First-principles data

PBE+D3(BJ) predicts that a neutral V vacancy in VTaSe4 (P-6m2) (24-atom cell) has an average nearest-neighbor outward relaxation at the defect site of -0.005 Å and a greatest distance moved by any host atom of 0.076 Å.